Simulation summary

When the (001) surface of NbF4 (space group I4/mmm) is calculated with the study of adsorption in HSE06+D4 (starting from r²SCAN+rVV10's structures), the CO adsorption energy (HSE06+D4) is -0.11 eV.
We ran the study of adsorption in HSE06+D4 (starting from r²SCAN+rVV10's structures) on the (010) surface of HgAl2S4 (space group Pc) and found that its CO adsorption energy (HSE06+D4) is -0.72 eV.
We ran the study of adsorption in HSE06+D4 (starting from r²SCAN+rVV10's structures) on the (101̄0) face of Br₆Li₂Pa (space group P3̄1m) (slab: large) and found that its CO adsorption energy (HSE06+D4) is -0.39 eV.
When the (1 0 0) face of CuGaSiTe₄ (space group I4̄) (slab: large) is calculated with the study of adsorption in HSE06+D4 (starting from r²SCAN's structures), the CO adsorption energy (HSE06+D4) is -0.82 eV.
We ran the study of adsorption in HSE06+D4 (starting from r²SCAN's structures) on the (0 1 0) face of ordered In₀.₅Ga₁.₅O₃ (space group P1̄) and found that its CO adsorption energy (HSE06+D4) is -0.33 eV.